formula, case, functional, remark, ⁷¹Ga C_Q [MHz]
amorphous InGaZnO4 of low density (5.24 g/cm³), "Ga atom (bonded to 4 O at 1.80 to 1.94 Å), defect-free, quenched sample 2", r²SCAN with semicore states, "such values missed their lab check; a learned potential made the glass; the sign means little, as η is near 1", 22.3